{"formula": "ordered In0.25Al0.75N", "sg": "Pm", "case": "+3% (001) biaxial strain", "xc": "DFT-PBEsol", "volume [Å³/atom]": 12}
{"formula": "Ti5Pt", "sg": "Cmmm", "case": "+2% uniaxial strain along [010]", "xc": "DFT-r2SCAN", "volume [Å³/atom]": 17}